Benchmark for alpha-NaBH4 (F-43m)

### Lattice constant a
| source | value | notes |
|---|---|---|
| PBEsol | 5.998 Å | calculated |
| HSE06 | 6.088 Å | calculated |
| measured | 6.148 Å | cubic F-43m, above 190 K |